At the PW91 level, ordered Na0.4Li0.6F (I4/mmm, #139) (+3% biaxial strain in the (001) plane, other dimensions held) shows a me* of 0.77 m_0.